Calculated properties

With MS1, we obtain for Cd₂GeSe₄ (space group I4̄) an average electron effective mass of 0.15 m0.
With DFT-r2SCAN, we obtain for SrNbPO₂ (space group P4/mmm) an atomic volume of 16.6 Å3/atom.
Calculations on InCdTiCl₆ (space group P312) with TASK yield an orientationally averaged effective hole mass (harmonic average) of 4.553 m0 and a highest spin magnetic moment among all atomic sites of 0.850 Bohr magnetons.
Calculations on Zn5HgSe3Te3 (space group P3m1) with HSE12 yield a calculated smallest direct gap of 1.510 eV and a median energy of optical transitions of 5.782 eV.
With BLYP, we obtain for Nb₄Zn (space group Fmmm) (cell parameters taken from Nb₄Au) a calculated band gap of 0.00 eV.
With DFT-PBEsol, we obtain for Cs4Au2AsP (space group Amm2) (-2.4% uniaxial strain along [100], other dimensions held) a calculated smallest direct gap of 0.790 eV.
Calculations on MgGa₂SSe₃ (space group P1) (+2% uniaxial deformation along [001]) with DFT-HSE06 (remark: doubtful: two programs disagree under PBEsol) yield a shortest Ga–X distance (X in the first shell) of 2.301 angstrom.
Calculations on Hf₅C₄N (space group R3̄m) with PET-OMat-S (machine-learned potential) yield a frequency of the lowest Γ-point optical mode (negative values denote imaginary frequencies) of 73.36 cm⁻¹.
Calculations on a 2D form of TaMoS₂Se₂ (+4% uniaxial strain along the shortest lattice vector) with DFT-HSE06 yield a calculated band gap of 0.00 eV.
With DFT (LDA), we obtain for Ti₂Se₃Te (space group P3m1) (cell parameters taken from Mo₂Se₃Te) a density of states within about 0.2 eV of the Fermi energy of 0.590 states/eV per atom.
With DFT-PBEsol, we obtain for La₂Pt₄GaAl₃ (space group P4̄m2) a lattice constant a of 4.303 angstrom, a c lattice constant of 10.31 angstrom, a calculated density of 10.52 g cm⁻³ and an avg. NN distance rNN of 2.656 angstrom.
Calculations on AlVCl₄I₂ (space group C2/m) (cell parameters taken from VCrCl₄I₂) with DFT-HSE06 yield a highest spin magnetic moment among all atomic sites of 1.871 Bohr magnetons.
With PET-MAD-S 1.6 (machine-learned potential), we obtain for C₇Si₅ (space group Pm) a frequency of the lowest Γ-point optical mode (negative values denote imaginary frequencies) of 155.1 cm⁻¹.
Calculations on RhCo₃Ni₂Al₆ (space group I4/mmm) with DFT-PBEsol yield a transverse sound velocity vt of the polycrystalline aggregate of 3.425 km/s and an elastic Debye temperature θD of 501.8 K.
With DFT-r2SCAN, we obtain for Sc3Au2Al2Zn2 (space group Cm) a lattice constant a of 9.905 angstrom, a b lattice parameter of 4.412 angstrom, a c lattice constant of 8.352 angstrom, a calculated density of 7.331 g cm⁻³, an avg. NN distance rNN of 2.672 angstrom and a conventional unit cell angle β of 117.7 °.
With PBEsol+DMFT, we obtain for LiNbIrAl (space group F4̄3m) a largest paramagnetic-state d-shell local moment at long times of 0.000 Bohr magnetons and a maximum instantaneous local moment of a d shell of 1.722 Bohr magnetons.
Calculations on CBrN (space group Pmmn) with r²SCAN+D3(BJ) yield a ΔEf of 0.37 eV atom⁻¹. Experiment gives it a formation enthalpy of 33.58 kcal/mol (298 K).
With rVV10, we obtain for Hf₃Ta₅N₈ (space group Amm2) a density of states within about 0.4 eV of the Fermi energy of 0.330 states/eV per atom.
With PBEsol+DMFT, we obtain for MgVRh4Ga2 (space group P4/mmm) a calculated band gap of 0.00 eV.
With DFT-r2SCAN, we obtain for MnCo₂ (space group Fd3̄m) (cell parameters taken from TiCo₂) a net spin moment of 2.42 μB/atom.
With PBEsol+SOC, we obtain for VFeCoRh (space group Pmmm) a density of states within about 0.2 eV of the Fermi energy of 0.878 states/eV per atom, a highest spin magnetic moment among all atomic sites of 1.575 Bohr magnetons and a largest orbital moment magnitude on any atom of 0.054 Bohr magnetons.
Calculations on V₂Pt₂Se₅Te₃ (space group P3m1) with rVV10 yield a ΔEf of -0.35 eV atom⁻¹.
Calculations on WHfS₂Te₂ (space group P3̄m1) (under biaxial strain of -1.5% in the (0001) plane, other dimensions fixed) with EV93 yield a calculated band gap of 0.00 eV.
Calculations on chalcopyrite CuAlS₂ (under biaxial strain of +2% in the (110) plane, other dimensions fixed) with MACE-MPA-0 (machine-learned potential) yield a total energy per atom referenced to zero strain of 8.356 meV atom⁻¹ and a ⟨σ∥⟩ (tension positive) of 3.397 GPa.
With SevenNet-0 (machine-learned potential), we obtain for NbIr₂Cu₃Al₂ (space group P3m1) (remark: without LO-TO splitting) an ω_max(Γ) of 352 cm⁻¹.
With DFT (LDA), we obtain for BaCa₃Ge₄O₁₂ (space group Pm) (-1.2% isotropic strain within the (100) plane) a calculated smallest direct gap of 1.351 eV.
Calculations on Ni3In (space group Pm-3m) (+1.5% shear strain between [001] and [110]) with optB86b-vdW yield a net spin moment of 0.18 μB/atom.
With rev-vdW-DF2, we obtain for Hg₄Zn₄S₇Se (space group P3m1) an atomic volume of 23.4 Å3/atom.
Calculations on SbGaO₂Se (space group P4mm) (+0.75% isotropic strain within the (001) plane) with DFT-r2SCAN yield a calculated smallest direct gap of 1.920 eV.
With MS-PBEl, we obtain for Rb₂TiWN₄ (space group I4̄) an average electron effective mass of 0.53 m0.
Calculations on CAl₄Cl₆O (space group R3m) (P = 1 GPa) with r²SCAN+D3(BJ) yield a calculated band gap of 2.73 eV.
With DFT-r2SCAN, we obtain for BeSnSi₂As₄ (space group I4̄) a density of states within about 0.2 eV of the Fermi energy of 0.511 states/eV per atom.